DFT results

the reaction Al(N(CH3)2)(MeCp)* → Al(N(CH3)2)* + (MeCp)* on Al/Sc-terminated Al3Sc(111)
functional: rev-vdW-DF2
remark: this method puts whole depositions too far uphill
reaction energy (each species adsorbed separately): -0.25 eV